Simulation summary

With r2SCAN meta-GGA, we obtain for the magnesium ruthenium germanide MgRuGe2 (Cmcm, #63) an elastic constant C44 of 75.5 GPa, an elastic constant C55 of 110 GPa and an elastic constant C66 of 62.0 GPa.